Calculated properties

Calculations on the point defect Ti_Cd in hawleyite (CdS) (1 of 16 replaced) with PBEsol+DMFT yield a maximum long-time d-shell magnetic moment in the paramagnetic phase of 1.928 μB and a largest equal-time local magnetic moment of any d shell of 2.121 μB. With DFT (LDA), we obtain for a (11-20) film of YTlGeBr6 (about 14 Å thick (on the ordered crystal's own axes)) an ionization energy of 6.74 eV. Calculations on the point defect Bi_Ge in Cu7Ge [Fm-3m] (1 of 4 replaced) with DFT-PBEsol (remark: doubtful) yield an electronic density of states near the Fermi level (within about 0.4 eV) of 0.323 states/eV per atom. With r2SCAN+D4, we obtain for Ga2S2Te [R-3m] an electronic density of states near the Fermi level (within about 0.2 eV) of 0.218 states/eV per atom. With rev-vdW-DF2, we obtain for the point defect v_Se^{0} (site 8 of 8) in Zr2SnPtSe8 [P3m1] (relative to the pure elements, supercell of 36 atoms) (remark: doubtful: it includes the strain energy of another functional's geometry) a ΔEf of 2.09 eV. With DFT-HSE06, we obtain for the point defect v_Cu^{0} in Ti4Rh5Cu [P4/mmm] (cell size N_atoms = 40) an electronic density of states near the Fermi level (within about 0.4 eV) of 0.576 states/eV per atom. Calculations on the (10-11) surface of Tl2CrF6 [P-3m1] (film 10.4 angstroms in thickness) with DFT-HSE06 yield a net magnetic moment μ of 0.22 Bohr magnetons per atom. With DFT-r2SCAN, we obtain for a (001) surface slab of IrPt (about 8 Å thick, with cobalt in place of the outermost iridium) an electron work function of 5.03 eV. With DFT-r2SCAN, we obtain for AlB3N4 [R3m] a calculated lowest direct band-gap energy E_dir of 4.685 eV. With MS0, we obtain for a (100) surface slab of TaAsO5 (with a thickness of about 10 Å, orientation given in the ordered crystal's own axes) an ionization energy of 7.95 eV. Calculations on vanadium substituting for Mo in Ti3MoRuCo [P4mm] (1 of 4 replaced) with DFT-PBEsol yield a ΔE_sub of 0.18 eV. Calculations on a (11-20) surface slab of LiBr (thickness ≈ 8 Å) with DFT-PBEsol yield a calculated lowest direct band-gap energy E_dir of 5.043 eV. Calculations on Fe3InPb2 [Cmmm] with DFT-PBEsol yield a cell volume per atom of 18.5 A^3/atom. With DFT-PBEsol, we obtain for the (001) surface of BaIr4Si4 [I4/m] (8.2 Å film) an electronic density of states near the Fermi level (within about 0.2 eV) of 0.511 states/eV per atom. With DFT-PBEsol, we obtain for the (010) surface of CdSbO2Cl [P21/m] (film 12.0 angstroms in thickness) an electron affinity χ of 3.49 eV. Calculations on the point defect v_Zn^{0} (site 3 of 3) in Mg2Zn5O7 [Imm2] (cell size N_atoms = 28) with DFT-PBEsol (remark: doubtful: the moment doesn't fit the electron count, so bands are partly filled on this k-mesh) yield a cell spin magnetic moment of 1.867 μB and a largest local magnetic moment (spin contribution) of 0.300 μB. Calculations on the (100) surface of Sc2Mn2Ga2C [C2/m] (film 13.0 angstroms in thickness) with MACE-MPA-0 (machine-learned potential) yield a surface energy σ of 1.75 J/m2. Calculations on the (101) surface of La4YSn3 [I4/mcm] (film 11.1 angstroms in thickness) with r2SCAN+SOC yield an electron work function of 3.05 eV. Calculations on the (110) surface of BeO [F-43m] (10.8 Å film) with LAK (remark: doubtful: it includes the strain energy of another functional's geometry) yield a surface energy σ of 1.60 J/m2. With DFT-PBEsol, we obtain for GaIn4AsPSb3 [Pm] a cell volume per atom of 30.2 A^3/atom. With DFT (LDA), we obtain for the (100) surface of Sc2Ti2Ge2N [I4/mmm] (4.0 Å film) an electronic density of states near the Fermi level (within about 0.2 eV) of 1.026 states/eV per atom. Calculations on the (11-20) surface of Li2BaSrBi2 [P-3m1] (7.4 Å film) with DFT-HSE06 yield an ionization energy of 3.77 eV. Calculations on Sb substituting for S (site 3 of 3) in Mg2Pb2S3Se [Pm] (1 in 12) with DFT-HSE06 yield a calculated largest eigenvalue gap in the neighborhood of the Fermi level of 1.006 eV and a calculated electronic gap between occupied and empty levels of 0.000 eV. With TPSSh, we obtain for the point defect v_Te^{0} (next to 3 Hg and 1 Zn) in HgZnSeTe [Pm] (cell size N_atoms = 24) a calculated largest eigenvalue gap in the neighborhood of the Fermi level of 0.966 eV and a calculated electronic gap between occupied and empty levels of 0.966 eV.